Simulation summary

| Formula | Space group | System | Theory | Result | expt. |
|---|---|---|---|---|---|
| ZnAu2O4 | I41/amd | - | the study of doping limits (r²SCAN, against HSE06's band edges) | VBM-referenced Fermi energy at the hole-doping limit 0.08 eV; n-type Fermi-level pinning position below the conduction band edge 0.41 eV | - |
| TaRe | Pm-3m | - | DFT-r2SCAN | D_calc 18.84 g/cm3; E_coh 8.26 eV/atom; electronic DOS g(EF) 0.207 per eV per atom | - |
| Na2USiO6 | P-1 | - | DFT-r2SCAN | D_calc 4.79 g/cm3; E_coh 5.80 eV/atom | Na2USiO6 (I41/acd): density 4.85 g/cm³ (single crystal) |
| ZnBeAlPN4 | P21/c | (010) facet | DFT-r2SCAN | γ_surf 1.56 J m-2 | - |